First-principles data

- Ag2CdSiO4 [Pc]: r2SCAN+rVV10 net magnetization 0.0 μB per atom
- Si9C9F [P-3m1]: r2SCAN+rVV10 net magnetization 0.0 μB per atom
- GaAl3Sb2As2 [C2]: r2SCAN+rVV10 net magnetization 0.0 μB per atom
- Mo<sub>2</sub>Ta<sub>7</sub>RbN<sub>10</sub> [P-6m2]: r2SCAN+rVV10 net magnetization 0.0 μB per atom
- AlPt<sub>2</sub>Mg [P4/mmm]: r²SCAN net magnetization 0.0 μB per atom
- AgLuSe<sub>2</sub> [Pnma]: HSE net magnetization 0.0 μB per atom
- clinoenstatite (magnesium metasilicate): r²SCAN net magnetization 0.0 μB per atom
- SbB<sub>3</sub>O<sub>6</sub> [Cmc2<sub>1</sub>]: r²SCAN net magnetization 0.0 μB per atom
- Ni2Pd4Pt3 [Cmmm]: r²SCAN net magnetization 0.5 μB per atom
- NaPa3P4 [R-3m]: r²SCAN net magnetization 0.0 μB per atom
- TlOHF<sub>2</sub> [R3m]: r2SCAN+rVV10 net magnetization 0.0 μB per atom
- Ru2Si3 [Pbcn]: r2SCAN+rVV10 net magnetization 0.0 μB per atom
- PaPdGa4Sn [I4/mmm, tetragonal]: r²SCAN (remark: the magnetic order is undecided) net magnetization 0.0 μB per atom
- ScHfN2 [P4/mmm]: r²SCAN net magnetization 0.0 μB per atom
- ZnCd<sub>2</sub>BaTe<sub>4</sub> [I-42m]: r2SCAN+rVV10 net magnetization 0.0 μB per atom
- HfBe<sub>2</sub>Ba<sub>2</sub>O<sub>6</sub> [R-3m]: r²SCAN net magnetization 0.0 μB per atom